compound & case & functional & remark & energy barrier with respect to the adsorbed state [eV] \\
\hline
methylated a-SiO2 (SiOCH model) with 2.8 Si-CH3 and 1.4 OH per nm² & reaction O-H* + benzaldehyde → O-(benzaldehyde·H)*, 1.45 nm² cell & r²SCAN+rVV10 & this method missed its lab check on barriers; a lower, reacted state exists; one patch of a glass that a learned potential made; the slab may have a lower form & 1.57 \\